Calculated properties

We ran harmonic transition-state theory on rev-vdW-DF2 on the reaction SiCH3* + H* → CH4* + Si* on Si-terminated tetragonal MoSi2(112) precovered with 14.5 O per nm² (supercell area of 1.24 nm²) (remark: this method missed its lab check on clean surfaces' barriers; the surface itself rearranges; the layer rearranges into a higher form than its reference, and a lower one may exist; the layer has a lower arrangement that the search missed; may include a further rebuilding of the surface; the products may have a lower form, or attract) and found that its log10 of the backward rate constant in s⁻¹ (300 °C, per site at unit coverages) is 5.2.
When SiI₄(ads) → SiI₃(ads) + I(ads) on Si-terminated C54-phase TiSi₂(111) is calculated with harmonic transition-state theory on RPBE//rev-vdW-DF2 (remark: the saddle is mainly another motion than the bond's breaking), the log10 of the backward rate constant in s⁻¹ (300 °C, per site at unit coverages) is 1.6 and the log10 of the reaction probability per collision from the gas (300 °C) is -9.7.
We ran harmonic transition-state theory on r2SCAN+rVV10//rev-vdW-DF2 on breaking of the H–O bond of surface-bound OH, giving H* and O*, on Mo(110) predosed to 10.7 O per nm² (supercell area of 1.12 nm²) (remark: the same calculation in rev-vdW-DF2 missed its lab check on clean surfaces' barriers; the layer rearranges into a lower form than its reference; the layer has a lower arrangement that the search missed) and found that its log10 of the backward rate constant in s⁻¹ (300 °C, per site at unit coverages) is -2.5.
When I atom transfer from adsorbed Al(CH₃)₂I to the Al-terminated Al₃Ti(110) surface, leaving Al(CH₃)₂* is calculated with harmonic transition-state theory on rev-vdW-DF2 (remark: this method missed its lab check on barriers; no saddle, as the path falls straight to the products; further bonds break past the saddle), the log10 of the backward rate constant in s⁻¹ (300 °C, per site at unit coverages) is 11.1 and the log10 of the reaction probability per collision from the gas (300 °C) is 0.0.
We ran harmonic transition-state theory on rev-vdW-DF2 on the dissociation of adsorbed cyclo[C(CH₃)(SiCl)CHCHCHCH] into adsorbed MeCp and SiCl on the Si-terminated (011) surface of PtSi (lattice parameters b < a < c) (remark: this method missed its lab check on barriers; no saddle, as the path falls straight to the products) and found that its log10 of the backward rate constant in s⁻¹ (300 °C, per site at unit coverages) is 7.0.
When the conversion of adsorbed MoO(NH)Cl₂ to adsorbed MoO(HCl)NCl on Mo/N-terminated β-Mo₂N(001) is calculated with harmonic transition-state theory on r2SCAN+rVV10//rev-vdW-DF2 (remark: the same calculation in rev-vdW-DF2 missed its lab check on barriers; a bond is so stretched that an adsorbate may be little more than its pieces), the log10 of the backward rate constant in s⁻¹ (300 °C) is 11.2.
We ran harmonic transition-state theory on RPBE//rev-vdW-DF2 on the elementary step Al(CH₃)₂* + TiF₄* → Al(CH₃)₂F* + TiF₃* on the Al-terminated (110) surface of γ-TiAl (remark: may include the slab's own magnetism) and found that its log10 of the backward rate constant in s⁻¹ (300 °C, per site at unit coverages) is 9.6.
When the reaction AlH2(Me-amd)* → AlH(Me-amd)* + H* on Rh(111) (Me-amd: N,N'-dimethylacetamidinate) is calculated with harmonic transition-state theory on optB88-vdW//rev-vdW-DF2 (remark: the same calculation in rev-vdW-DF2 missed its lab check on barriers; the path may not begin at the reactant's pose; no saddle was found on the path), the log10 of the backward rate constant in s⁻¹ (300 °C, per site at unit coverages) is 12.7 and the log10 of the reaction probability per collision from the gas (300 °C) is 0.0.
We ran harmonic transition-state theory on rev-vdW-DF2 on the reaction Cu(CH3)* → Cu* + CH3* on Al-terminated θ-CuAl2(001) (remark: this method missed its lab check on barriers; the surface itself rearranges; the saddle has no imaginary mode on a rigid slab) and found that its log10 of the backward rate constant in s⁻¹ (300 °C, per site at unit coverages) is 8.2.
When dissociation of adsorbed SiH₂OC(CF₃)(CHC(CF₃)(O)) into adsorbed SiHOC(CF₃)(CHC(CF₃)(O)) and an adsorbed H atom on the (0001) surface of Ru is calculated with harmonic transition-state theory on r2SCAN+rVV10//rev-vdW-DF2 (remark: the same calculation in rev-vdW-DF2 missed its lab check on barriers), the log10 of the backward rate constant in s⁻¹ (300 °C, per site at unit coverages) is 12.4.
We ran harmonic transition-state theory on optB88-vdW//rev-vdW-DF2 on SiH₂CH₃(ads) → SiHCH₃(ads) + H(ads) on the W(110) surface (remark: the same calculation in rev-vdW-DF2 missed its lab check on barriers) and found that its log10 of the backward rate constant in s⁻¹ (300 °C, per site at unit coverages) is 9.3.
We ran harmonic transition-state theory on rev-vdW-DF2 on the decomposition of adsorbed BH₂N(C(CH₃)(NCH₃))(CH₃) to adsorbed N,N'-dimethylacetamidinate and adsorbed BH₂ over Ir(111) (Me-amd: N,N'-dimethylacetamidinate) (remark: this method missed its lab check on barriers; only an estimate, as no saddle converged; further bonds break past the saddle) and found that its log10 of the backward rate constant in s⁻¹ (300 °C, per site at unit coverages) is 7.0 and its log10 of the reaction probability per collision from the gas (300 °C) is 0.0.